Task: estimate the TM result for NiWTi2 in Fm-3m.
Answer: density of states within about 0.2 eV of the Fermi level 0.490 states/eV per atom and mean Fermi velocity 3.060 10⁵ m/s

Q: What does DFT (r2SCAN) give for InLaTe in P4/nmm?
A: The density of states within about 0.2 eV of the Fermi level is 0.825 states/eV per atom.

Q: What does hybrid DFT (HSE06) give for beta-tin (+2% biaxial strain in the (110) plane)?
A: The density of states within about 0.2 eV of the Fermi level is 0.426 states/eV per atom, the mean Fermi velocity is 14.09 10⁵ m/s, the energy relative to the unstrained cell is 6.880 meV/atom and the mean in-plane stress, positive in tension is 1.968 GPa.

Q: What does r2SCAN+D3(BJ)-ATM give for SnAg2BeTe4 in I-42m (+0.75% shear strain between [100] and [001])?
A: The density of states within about 0.2 eV of the Fermi level is 0.087 states/eV per atom, the energy relative to the unstrained cell is 0.114 meV/atom and the shear stress is 0.165 GPa.

Task: estimate the TM result for Al3CuFe2 in P4/mmm (+1.5% uniaxial strain along [110], other dimensions held).
Answer: density of states within about 0.2 eV of the Fermi level 0.796 states/eV per atom and largest spin moment on one atom 0.052 μB

Task: estimate the DFT-PBEsol result for Nb3RuN4 in P-3m1.
Answer: density of states within about 0.2 eV of the Fermi level 0.540 states/eV per atom, shear modulus (Hill average) 165.6 GPa, Young's modulus (Hill average) 426.4 GPa, elastic constant C11 487.3 GPa, elastic constant C12 261.6 GPa and elastic constant C13 195.6 GPa

Task: estimate the hybrid DFT (HSE06) result for PdCuAs in F-43m.
Answer: density of states within about 0.2 eV of the Fermi level 0.402 states/eV per atom and mean Fermi velocity 9.877 10⁵ m/s

Task: estimate the HSE12s result for GaAu2Y3 in P4/mmm.
Answer: density of states within about 0.2 eV of the Fermi level 0.453 states/eV per atom

Q: What does hybrid DFT (HSE06) give for MoTaNb4 in P-3m1?
A: The density of states within about 0.2 eV of the Fermi level is 0.950 states/eV per atom.

Q: What does r2SCAN+rVV10+SOC give for PbGe3 in I-42d?
A: The density of states within about 0.2 eV of the Fermi level is 0.049 states/eV per atom.

Task: estimate the DFT (r2SCAN) result for Mn8N in Fm-3m.
Answer: density of states within about 0.2 eV of the Fermi level 0.937 states/eV per atom, spin polarisation near the Fermi level -51.27 % and largest spin moment on one atom 3.936 μB

Task: estimate the optB86b-vdW+SOC result for AlW2Sb3 in P-4m2.
Answer: density of states within about 0.2 eV of the Fermi level 0.814 states/eV per atom

Task: estimate the hybrid DFT (HSE06) result for Ge2Sn in P4/nmm (on the lattice of Ni2Sn).
Answer: density of states within about 0.2 eV of the Fermi level 0.272 states/eV per atom

Task: estimate the DFT-PBEsol result for In3AgLa2 in P3m1 (at 3 GPa).
Answer: density of states within about 0.2 eV of the Fermi level 0.368 states/eV per atom

Q: What does DFT (LDA) give for NiIrSi4 in R-3m?
A: The density of states within about 0.2 eV of the Fermi level is 0.219 states/eV per atom.

Task: estimate the HISS result for PtTe in R-3m (+1.6% biaxial strain in the (0001) plane).
Answer: density of states within about 0.2 eV of the Fermi level 0.370 states/eV per atom and mean Fermi velocity 9.631 10⁵ m/s

Task: estimate the DFT (r2SCAN) result for Sn2Ca2SbP in P4mm.
Answer: density of states within about 0.2 eV of the Fermi level 0.233 states/eV per atom, Drude plasma energy (mean over directions) 4.149 eV, Drude plasma energy (in the basal plane) 4.968 eV, Drude plasma energy (along c) 1.506 eV, resistivity times mean free path, ρλ (mean over directions) 27.47 10⁻¹⁶ Ω m² and resistivity times mean free path, ρλ (in the basal plane) 19.65 10⁻¹⁶ Ω m²

Q: What does TASK give for CuAl2-type In2Ag (-2% biaxial strain in the (001) plane)?
A: The density of states within about 0.2 eV of the Fermi level is 0.337 states/eV per atom.

Q: What does DFT (LDA) give for CaNiSn in P4/nmm (on the lattice of CaNiGe)?
A: The density of states within about 0.2 eV of the Fermi level is 0.669 states/eV per atom.

Task: estimate the r2SCAN+SOC result for MoP (molybdenum phosphide) in P-6m2 (+0.8% uniaxial strain along [1-100]).
Answer: density of states within about 0.2 eV of the Fermi level 0.384 states/eV per atom, mean Fermi velocity 6.238 10⁵ m/s, energy relative to the unstrained cell 0.821 meV/atom and uniaxial stress, positive in tension 2.364 GPa

Q: What does DFT-PBEsol give for Sn2Sc6N in Fm-3m?
A: The density of states within about 0.2 eV of the Fermi level is 1.049 states/eV per atom, the shear modulus (Hill average) is 44.35 GPa, the Young's modulus (Hill average) is 113.8 GPa, the elastic constant C11 is 126.0 GPa, the elastic constant C12 is 67.74 GPa and the elastic constant C44 is 58.82 GPa.

Task: estimate the BLYP result for InNi2Sb in P-6m2.
Answer: density of states within about 0.2 eV of the Fermi level 0.640 states/eV per atom and mean Fermi velocity 5.593 10⁵ m/s

Task: estimate the WC result for Si3Ge2Sn in P3m1.
Answer: density of states within about 0.2 eV of the Fermi level 0.086 states/eV per atom

Task: estimate the vdW-DF3-opt2 result for ScZrRhCu in F-43m (+2.25% biaxial strain in the (001) plane, other dimensions held).
Answer: density of states within about 0.2 eV of the Fermi level 0.789 states/eV per atom, mean Fermi velocity 3.745 10⁵ m/s, energy relative to the unstrained cell 13.93 meV/atom and mean in-plane stress, positive in tension 5.970 GPa

Q: What does hybrid DFT (HSE06) give for CaZnGa2Si in Imm2?
A: The density of states within about 0.2 eV of the Fermi level is 0.200 states/eV per atom.

Q: What does optPBE-vdW give for NbTi2CN2 in Imm2?
A: The density of states within about 0.2 eV of the Fermi level is 0.393 states/eV per atom.

Q: What does DFT-PBEsol give for NiAgP in P4/nmm?
A: The density of states within about 0.2 eV of the Fermi level is 0.690 states/eV per atom, the Drude plasma energy (mean over directions) is 5.535 eV, the Drude plasma energy (in the basal plane) is 5.871 eV, the Drude plasma energy (along c) is 4.793 eV, the resistivity times mean free path, ρλ (mean over directions) is 8.092 10⁻¹⁶ Ω m² and the resistivity times mean free path, ρλ (in the basal plane) is 7.296 10⁻¹⁶ Ω m².

Q: What does WC give for AlAuRh2 in P4/mmm?
A: The density of states within about 0.2 eV of the Fermi level is 0.946 states/eV per atom and the mean Fermi velocity is 3.003 10⁵ m/s.

Task: estimate the BLYP+SOC result for RhIrHfSc in F-43m.
Answer: density of states within about 0.2 eV of the Fermi level 0.678 states/eV per atom and mean Fermi velocity 4.689 10⁵ m/s

Q: What does DFT (LDA) give for In2Sb2S3Te3 in R-3m (remark: doubtful)?
A: The density of states within about 0.2 eV of the Fermi level is 0.266 states/eV per atom.

Q: What does DFT-PBEsol give for CsCl-type AlPd (+1.12% shear strain between [110] and [001])?
A: The density of states within about 0.2 eV of the Fermi level is 0.315 states/eV per atom, the mean Fermi velocity is 10.44 10⁵ m/s, the energy relative to the unstrained cell is 0.488 meV/atom and the shear stress is 1.036 GPa.

Task: estimate the TM result for AgHfMg4 in P4/mmm.
Answer: density of states within about 0.2 eV of the Fermi level 0.558 states/eV per atom